{"compound": "BaPd2F8", "space_group": "C2/m", "method": "DFT (r2SCAN)", "me* at 2° from c [m_e]": 1.0, "effective electron mass at 2° to the a* axis [m_e]": 28}
{"compound": "C5H5Cl2Ru", "space_group": "C2/c", "method": "r²SCAN+rVV10", "electron mass 5° off the [101] direction [m_e]": 10, "electron effective mass me* along the b direction [m_e]": 18}
{"compound": "C7H8OS2", "space_group": "Pca21", "method": "r²SCAN+rVV10", "c-axis electron effective mass [m_e]": 2.2, "electron effective mass me* along the b direction [m_e]": 13, "electron effective mass along a [m_e]": 41}
{"compound": "ZrGeTe3", "space_group": "Pnma", "method": "r²SCAN+rVV10", "electron effective mass me* along the b direction [m_e]": 0.17, "c-axis electron effective mass [m_e]": 2.2, "electron effective mass along a [m_e]": 3.7}
{"compound": "Ba3ScMo2O9", "space_group": "Cm", "method": "r²SCAN+U", "electron effective mass me* along the b direction [m_e]": 4.0, "me* at 2° from c [m_e]": 5.1, "effective electron mass at 2° to the a* axis [m_e]": 22}
{"compound": "Na2HfTe3", "space_group": "C2/m", "method": "r²SCAN+rVV10", "conduction-band effective mass along the bc-plane normal [m_e]": 0.56, "c-axis electron effective mass [m_e]": 1.0, "electron effective mass me* along the b direction [m_e]": 1.4}
{"compound": "Sr2CrO3Br", "space_group": "P4/nmm", "method": "r²SCAN+U+rVV10", "electron effective mass in the ab plane [m_e]": 4.7, "c-axis electron effective mass [m_e]": 2.6}
{"compound": "K2Al2H2O3", "space_group": "C2/m", "method": "DFT (r2SCAN)", "electron effective mass me* along the b direction [m_e]": 0.87, "electron effective mass along a [m_e]": 1.1, "electron effective mass perpendicular to the ab plane [m_e]": 3.0}
{"compound": "AgInO(SO4)", "space_group": "C2/c", "method": "DFT (r2SCAN)", "electron effective mass me* along the b direction [m_e]": 0.38, "c-axis electron effective mass [m_e]": 0.39, "conduction-band effective mass along the bc-plane normal [m_e]": 0.53}
{"compound": "Cs5TlBr6", "space_group": "C2/m", "method": "r²SCAN+rVV10", "effective mass of electrons at an angle of 5° to the crystallographic a axis [m_e]": 1.5, "electron effective mass me* along the b direction [m_e]": 1.6, "electron effective mass at 5° from c* [m_e]": 4.6}
{"compound": "Ca3Cd3PdO8", "space_group": "R-3m", "method": "DFT (r2SCAN)", "electron effective mass in the ab plane [m_e]": 0.94, "c-axis electron effective mass [m_e]": 1.1}
{"compound": "AgZnPdF6", "space_group": "C2/c", "method": "DFT (r2SCAN)", "electron effective mass me* along the b direction [m_e]": 3.5, "electron mass 13° off the [10−1] direction [m_e]": 3.8, "electron mass 20° off the [101] direction [m_e]": 27}
{"compound": "SrHTe", "space_group": "R3m", "method": "r²SCAN+rVV10", "electron effective mass in the ab plane [m_e]": 0.52, "c-axis electron effective mass [m_e]": 0.77}
{"compound": "Rb3Zn2VF9", "space_group": "P-3m1", "method": "r²SCAN+U", "electron effective mass in the ab plane [m_e]": 0.48, "c-axis electron effective mass [m_e]": 0.53}
{"compound": "Ca3As2", "space_group": "R-3c", "method": "r²SCAN+rVV10", "electron effective mass in the ab plane [m_e]": 0.32, "c-axis electron effective mass [m_e]": 0.18}
{"compound": "NaAgMnI4", "space_group": "I-4", "method": "r²SCAN+U+rVV10", "electron effective mass in the ab plane [m_e]": 0.30, "c-axis electron effective mass [m_e]": 0.31}
{"compound": "ordered Ba0.5Sr0.5CO3", "space_group": "C2/c", "method": "DFT (r2SCAN)", "electron effective mass me* along the b direction [m_e]": 0.76, "effective electron mass at 19° to the a* axis [m_e]": 0.82, "me* at 19° from c [m_e]": 8.2}
{"compound": "Li5BS4", "space_group": "Pmmn", "method": "DFT (r2SCAN)", "electron effective mass along a [m_e]": 0.54, "electron effective mass me* along the b direction [m_e]": 0.61, "c-axis electron effective mass [m_e]": 0.84}
{"compound": "Rb3BiNp2O9", "space_group": "P-3m1", "method": "DFT (r2SCAN)", "electron effective mass in the ab plane [m_e]": 3.5, "c-axis electron effective mass [m_e]": 5.0}
{"compound": "RbPbPdF6", "space_group": "Imma", "method": "DFT (r2SCAN)", "c-axis electron effective mass [m_e]": 1.3, "electron effective mass along a [m_e]": 2.1}
{"compound": "MgGa2SiAs4", "space_group": "I-42m", "method": "DFT (r2SCAN)", "electron effective mass in the ab plane [m_e]": 0.12, "c-axis electron effective mass [m_e]": 0.15}
{"compound": "Ag2BeCl4", "space_group": "I-42m", "method": "r²SCAN+rVV10", "electron effective mass in the ab plane [m_e]": 0.37, "c-axis electron effective mass [m_e]": 0.52}
{"compound": "Na3La2PuTe6", "space_group": "C2/m", "method": "r²SCAN+rVV10", "electron effective mass me* along the b direction [m_e]": 8.7}
{"compound": "Ba2NF", "space_group": "R3m", "method": "DFT (r2SCAN)", "electron effective mass in the ab plane [m_e]": 0.68, "c-axis electron effective mass [m_e]": 0.84}
{"compound": "Na4PbGe2Te6", "space_group": "C2", "method": "r²SCAN+rVV10", "electron effective mass at 6° from c* [m_e]": 0.84, "conduction-band effective mass normal to that direction [m_e]": 0.42}
{"compound": "SrCaMgSi2O7", "space_group": "P2_1", "method": "DFT (r2SCAN)", "effective mass of electrons at an angle of 3° to the crystallographic a axis [m_e]": 0.51, "conduction-band effective mass normal to that direction [m_e]": 0.47}
{"compound": "Li10PbSi2O10", "space_group": "C2/m", "method": "DFT (r2SCAN)", "electron effective mass me* along the b direction [m_e]": 0.93, "c-axis electron effective mass [m_e]": 0.94}
{"compound": "Li3Ce2TiSe6", "space_group": "C2/m", "method": "DFT (r2SCAN)", "electron effective mass me* along the b direction [m_e]": 2.0, "effective mass of electrons at an angle of 4° to the crystallographic a axis [m_e]": 5.8, "electron effective mass at 4° from c* [m_e]": 18}
{"compound": "C4H8Br4Si", "space_group": "P-42_1c", "method": "r²SCAN+rVV10", "electron effective mass in the ab plane [m_e]": 1.6, "c-axis electron effective mass [m_e]": 1.4}
{"compound": "AsPO4", "space_group": "Pnma", "method": "r²SCAN+rVV10", "electron effective mass along a [m_e]": 0.83, "electron effective mass me* along the b direction [m_e]": 1.1, "c-axis electron effective mass [m_e]": 4.2}
{"compound": "Ag2ZrS3", "space_group": "Cc", "method": "DFT (r2SCAN)", "electron effective mass me* along the b direction [m_e]": 0.80, "effective mass of electrons at an angle of 17° to the crystallographic a axis [m_e]": 1.6, "electron effective mass at 17° from c* [m_e]": 2.0}
{"compound": "Na2UPu2S6", "space_group": "C2/m", "method": "r²SCAN+rVV10", "electron effective mass along a [m_e]": 5.5, "electron effective mass me* along the b direction [m_e]": 6.1}